Crystal	Space group	System	Theory	Electronic density of states near the Fermi level (within about 0.2 eV) [states/eV per atom]
Ag3Cu7	P4/mmm	(110) surface, 8.0 Å film	PBEsol	0.309
Ti5Ru(110) surface	P4/mmm	6.4 Å thick	r²SCAN	1.334